Formula & Symmetry & System & Method & Remark & Result \\
\hline
α-alumina & R$\bar{3}$c, No. 167 & interstitial H atom paired with an O interstitial, charge -1, atom: O with 1 H at 0.99 Å, 3 Al at 1.88 to 1.92 Å and 3 O at 2.08 to 2.32 Å, 1.0 Å from the defect & PBEsol ΔSCF on r2SCAN geometries & such values missed their lab check & core-level O 1s binding-energy shift (relative to the perfect crystal) -0.15 eV \\
a-InGaZnO$_4$ model prepared by cooling at 270 K/ps & - & O atom (neighbours Zn at 1.96 Å (which has 4 O), Zn at 1.98 Å (4 O), In at 2.05 Å (4 O); 2.93 Å from the defect) at an O vacancy (charge +2; the missing O was bonded to 1 In and 2 Zn; nearest metals Zn at 1.9 Å, Zn at 2.3 Å, In at 2.4 Å, Zn at 3.3 Å and In at 3.3 Å) & LAK ΔSCF on r2SCAN geometries & not checked against measurements; a learned potential made the glass; without the cell's charged background, about 0.2 eV higher per unit of positive charge & core-level O 1s binding-energy shift (relative to its element's mean in the defect-free film) -0.07 eV \\
a-In–Ga–Zn–O with cation ratio In:Ga:Zn = 2:2:1 & - & O atom (neighbours Ga at 1.91 Å (which has 5 O), Ga at 1.91 Å (5 O), In at 2.08 Å (5 O); 2.5 Å from the defect) at interstitial H (charge -1; as H on metal; nearest metals Ga at 1.6 Å, In at 1.9 Å, Ga at 2.7 Å, Zn at 3.1 Å and Ga at 3.2 Å) & r2SCAN ΔSCF & not checked against measurements; a learned potential made the glass; usually not the lowest form at this charge; without the cell's charged background, about 0.2 eV higher per unit of positive charge & core-level O 1s binding-energy shift (relative to its element's mean in the defect-free film) -0.62 eV \\
TiN(111)/orthorhombic Hf$_{0.5}$Zr$_{0.5}$O$_2$/TiN(111) stack with 5.6 additional O atoms per nm² & - & O atom (bonded to 3 Ti at 2.10 to 2.40 Å and 2 Zr at 2.17 to 2.32 Å; 2.9 Å from the defect's centre; 1.5 Å outside the electrode's outer plane that the polarization points away from) at F on O's site (1.3 Å outside the electrode's outer plane that the polarization points away from) in a stack & LAK ΔSCF on r2SCAN geometries & atoms' shifts narrowly missed their lab check; one small model of the interface; the oxide has a head-to-head domain wall & core-level O 1s binding-energy shift (relative to the same atom without the defect) 0.12 eV \\
zircon-type hafnium silicate & - & Zn at the Hf position, charge -2, atom: O with 1 Si at 1.61 Å, 1 Zn at 2.11 Å and 1 Hf at 2.17 Å, 2.1 Å from the defect & r2SCAN ΔSCF & such values missed their lab check & core-level O 1s binding-energy shift (relative to the perfect crystal) -1.20 eV; initial-state part of the O 1s shift (relative to the perfect crystal) -1.16 eV; final-state (screening) part of the O 1s shift (relative to the perfect crystal) -0.04 eV \\
Ir(111) with one fcc-bound O atom per four top-layer Ir atoms (2×2 periodicity) & - & O atom (in C10H10Co2O4; bonded to C; O-C 1.18 Å; one of 2 alike) of reacted dicobalt hexacarbonyl tert-butylacetylene (split into C10H10Co2O4 (on Ir), CO (on Ir and O) and CO2 (with O from the slab, with no bond to the surface)), adsorption density 0.98 nm⁻² & PBEsol ΔSCF on r2SCAN+rVV10 geometries & not checked against measurements; other products may be lower & core-level O 1s binding-energy shift (relative to O bonded to C in gaseous CCTBA, after adding the adsorbate-free surface's work function) -3.18 eV \\
(100)-oriented Si$_{0.5}$Ge$_{0.5}$ in the 2×1 dimer reconstruction with one chemisorbed H at every dimer atom & - & O atom (in C4H12HfO4; bonded to C and Hf; O-C 1.40 Å, O-Hf 1.95 Å) of reacted Hf(OMe)4 (inserted into a surface Ge-Si bond), adsorption density 0.82 nm⁻² & PBEsol ΔSCF on r2SCAN+rVV10 geometries & not checked against measurements; one random arrangement of the alloy; other products may be lower & core-level O 1s binding-energy shift (relative to O bonded to C and Hf in gaseous Hf(OMe)4) -0.96 eV \\
a-In–Ga–Zn–O with cation ratio In:Ga:Zn = 2:1:1 & - & O atom (of a hydroxyl; neighbours Zn at 1.99 Å (which has 4 O), In at 2.23 Å (6 O), In at 2.35 Å (7 O); H at 0.969 Å; 0.97 Å from the defect) at interstitial H (charge -1; as a hydroxyl; nearest metals Zn at 2.3 Å, In at 2.6 Å, In at 2.7 Å, In at 3.0 Å and In at 3.0 Å) & r2SCAN ΔSCF & a learned potential made the glass; it may ionize in a larger cell; metals trap two of the electrons, and in HSE06 such forms are almost never as stable as charge +1; without the cell's charged background, about 0.2 eV higher per unit of positive charge & core-level O 1s binding-energy shift (relative to its element's mean in the defect-free film) 1.73 eV \\